formula	symmetry	case	method	remark	result
Li<sub>2</sub>BaSbP	I4mm, tetragonal	-	PBEsol	doubtful: the cell is unstable against strain in DFT	elastic constant C44 36.92 GPa; Poisson's ratio (Hill average) 0.174; longitudinal speed of sound in a polycrystal 4.311 km/s; transverse speed of sound in a polycrystal 2.708 km/s; elastic Debye temperature 313.5 K
NbNS	Immm, orthorhombic	-	BEEF-vdW	-	volume 15 Å³ per atom
BaSrPt<sub>2</sub>Ge<sub>6</sub>	Amm2, orthorhombic	-	OFR2	-	density of states within about 0.4 eV of the Fermi level 0.328 states/eV per atom
γ-TaNO	-	-	r²SCAN	-	lowest optical phonon at the zone centre (negative if imaginary) 72.68 cm⁻¹; mean lattice thermal conductivity at 300 K 8.575 W/(m K); mean lattice thermal conductivity at 300 K with a single isotope of each element 8.578 W/(m K)
MgCu2SiS4	I-42m	+2.25% biaxial strain in the (001) plane	PBEsol	without LO-TO splitting	highest zone-center phonon frequency 485 cm⁻¹
Ni2AgSb	Fm-3m	on the lattice of Ni2CuSb	LDA	-	net magnetic moment 0.0 μB per atom
AuPd<sub>3</sub>	I4/mmm, tetragonal	-	r²SCAN	-	resistivity from phonons at 300 K (in the basal plane) 10.83 μΩ cm; resistivity from phonons at 300 K (along c) 15.91 μΩ cm; electron-phonon coupling constant λ 0.298; electrons' mean free path at 300 K 11.93 nm
Ti<sub>3</sub>W<sub>5</sub>	Im-3m, cubic	-	PBEsol	without LO-TO splitting	highest zone-center phonon frequency 288 cm⁻¹
Nb<sub>4</sub>W<sub>3</sub>Al	Pmmm, orthorhombic	-	r²SCAN+SOC	-	volume 17 Å³ per atom
TaNbPt<sub>2</sub>Pd<sub>8</sub>	C2/m, monoclinic	+4.5% strain along the [100] axis, no transverse cell relaxation	CHGNet 0.3.0 (machine-learned potential)	without LO-TO splitting	highest zone-center phonon frequency 135 cm⁻¹
CdIn<sub>2</sub>SiO<sub>6</sub>	R3, rhombohedral	-	r²SCAN	without LO-TO splitting	highest zone-center phonon frequency 703 cm⁻¹
MgGa2GeN4	I-42m	-	PBEsol	-	elastic constant C13 143.0 GPa; elastic constant C33 229.1 GPa; elastic constant C44 142.8 GPa; Poisson's ratio (Hill average) 0.271; longitudinal speed of sound in a polycrystal 7.542 km/s; transverse speed of sound in a polycrystal 4.224 km/s
GeO	P2<sub>1</sub>3, cubic	-	GLLB-SC	-	calculated band gap 4.3 eV
PtCoSi	F-43m, cubic	-	PBEsol	-	lowest optical phonon at the zone centre (negative if imaginary) 232.8 cm⁻¹; electron-phonon coupling constant λ 0.145; electrons' mean free path at 300 K 21.87 nm
Sc<sub>2</sub>CS	P6<sub>3</sub>/mmc, hexagonal	-	r²SCAN	-	density of states within about 0.2 eV of the Fermi level 0.025 states/eV per atom
Rb<sub>2</sub>ZnGeTe<sub>4</sub>	I-42m, tetragonal	-	PET-OMAD-S (machine-learned potential)	-	bulk modulus 20 GPa